Calculated properties

At the rev-vdW-DF2 level, hexagonal BNNiP (P-6m2) (-1.2% biaxial strain in the (0001) plane) (remark: doubtful) shows a mean magnitude of the group velocity on the Fermi surface of 2.892 10⁵ m/s. At the r²SCAN level, RuSi (P63/mmc) (at 4.5 GPa) (remark: doubtful) shows a mean magnitude of the group velocity on the Fermi surface of 2.408 10⁵ m/s. According to PBEsol, trigonal C2SiV (P3m1) (on the lattice of NbSiC2) has a mean magnitude of the group velocity on the Fermi surface of 2.068 10⁵ m/s and a maximum local spin moment of 0.646 Bohr magnetons. At the rSCAN level, L12 Al3Lu shows a mean magnitude of the group velocity on the Fermi surface of 8.062 10⁵ m/s. At the PBEsol level, cubic Nb3Sn (Pm-3m) (-0.5% biaxial strain in the (111) plane) (remark: doubtful) shows a mean magnitude of the group velocity on the Fermi surface of 3.042 10⁵ m/s. According to PBE, trigonal MoN2W (P3m1) (remark: doubtful: the k-mesh, or the interpolation on it, may be too coarse) has a mean magnitude of the group velocity on the Fermi surface of 3.552 10⁵ m/s. According to PBEsol, tetragonal BInSb2 (P-4m2) (+3% uniaxial strain along [001]) has a mean magnitude of the group velocity on the Fermi surface of 4.848 10⁵ m/s, a strain energy Es of 4.984 meV/atom and a uniaxial stress σ (positive in tension) of 2.040 GPa. According to PBEsol, tetragonal NiPt2Ru (P4/mmm) (remark: doubtful) has a mean magnitude of the group velocity on the Fermi surface of 2.725 10⁵ m/s. At the LDA (VWN) level, PdSb (P63/mmc) (started as wurtzite) (remark: doubtful) shows a mean magnitude of the group velocity on the Fermi surface of 6.411 10⁵ m/s. According to revTPSS, InGaNSb (P3m1) (on the lattice of InAlNSb) (remark: doubtful) has a mean magnitude of the group velocity on the Fermi surface of 4.169 10⁵ m/s. According to r²SCAN, rhombohedral AgOTeY (R3m) has a mean magnitude of the group velocity on the Fermi surface of 2.675 10⁵ m/s. According to LDA, CoO2Pt delafossite (-2.25% biaxial strain in the (0001) plane) has a mean magnitude of the group velocity on the Fermi surface of 5.201 10⁵ m/s. At the optB86b-vdW level, hexagonal PbSi (P6_3/mmc) (remark: doubtful) shows a mean magnitude of the group velocity on the Fermi surface of 9.739 10⁵ m/s. According to PBE, AuCu3-type In3Y (remark: doubtful) has a mean magnitude of the group velocity on the Fermi surface of 6.632 10⁵ m/s. According to LDA (VWN), hexagonal AlIn3 (P-6m2) (remark: doubtful) has a mean magnitude of the group velocity on the Fermi surface of 9.679 10⁵ m/s. At the rev-vdW-DF2 level, rhombohedral C2TaW (R-3m) (-1.2% uniaxial strain along [1-100]) shows a mean magnitude of the group velocity on the Fermi surface of 7.539 10⁵ m/s. At the PBEsol level, Heusler FeCo2Ge (Fm-3m) shows a mean magnitude of the group velocity on the Fermi surface of 2.548 10⁵ m/s, a maximum local spin moment of 2.752 Bohr magnetons, a Drude plasma energy ħω_p averaged over directions of 5.940 eV and a mean ρ0 × λ over crystal directions of 8.336 10⁻¹⁶ Ω m². According to PBE, cubic AlCd (Fd-3m) has a mean magnitude of the group velocity on the Fermi surface of 12.50 10⁵ m/s. According to revPBE, rhombohedral AuSbSeTe (R3m) (remark: doubtful) has a mean magnitude of the group velocity on the Fermi surface of 7.895 10⁵ m/s. According to PBEsol, Li2CdPb (F-43m) (remark: doubtful) has a mean magnitude of the group velocity on the Fermi surface of 7.572 10⁵ m/s. At the PBE+D3 level, trigonal BaSi2 (P-3m1) (remark: doubtful) shows a mean magnitude of the group velocity on the Fermi surface of 5.810 10⁵ m/s. At the PBE level, Ag2InSn (P-6m2) (+0.75% uniaxial strain along [0001]) (remark: doubtful) shows a mean magnitude of the group velocity on the Fermi surface of 9.337 10⁵ m/s. According to LDA, orthorhombic CoFeMn2 (Pmmm) (+1.5% biaxial strain in the (001) plane) has a mean magnitude of the group velocity on the Fermi surface of 2.155 10⁵ m/s, a spin polarization near the Fermi level of 34.05 %, a maximum local spin moment of 2.181 Bohr magnetons, a strain energy Es of 6.404 meV/atom and a mean in-plane stress (negative in compression) of 6.437 GPa. According to r²SCAN, hexagonal MoN2Zr (P-6m2) (+2% biaxial strain in the (10-10) plane, other dimensions held) (remark: doubtful) has a mean magnitude of the group velocity on the Fermi surface of 2.403 10⁵ m/s. At the LAK level, tetragonal Eu2STe (P4/mmm) shows a mean magnitude of the group velocity on the Fermi surface of 1.555 10⁵ m/s and a maximum local spin moment of 6.461 Bohr magnetons. At the optB88-vdW level, AuCu3-type Sn3Y shows a mean magnitude of the group velocity on the Fermi surface of 6.685 10⁵ m/s. According to LDA, tetragonal N2NbTi (P4/mmm) (remark: doubtful) has a mean magnitude of the group velocity on the Fermi surface of 7.443 10⁵ m/s. At the PBE level, cubic AlAuFeMn (F-43m) shows a mean magnitude of the group velocity on the Fermi surface of 4.741 10⁵ m/s and a maximum local spin moment of 3.035 Bohr magnetons. According to r2SCAN+rVV10, cubic Co3Fe (Pm-3m) (remark: doubtful) has a mean magnitude of the group velocity on the Fermi surface of 4.834 10⁵ m/s. At the PBEsol level, hexagonal close-packed La (remark: doubtful) shows a mean magnitude of the group velocity on the Fermi surface of 3.368 10⁵ m/s. According to PBEsol+SOC, tetragonal AsNa (P4/mmm) has a mean magnitude of the group velocity on the Fermi surface of 11.05 10⁵ m/s. At the PBEsol level, hexagonal GeTa (P6_3/mmc) (remark: doubtful) shows a mean magnitude of the group velocity on the Fermi surface of 3.663 10⁵ m/s.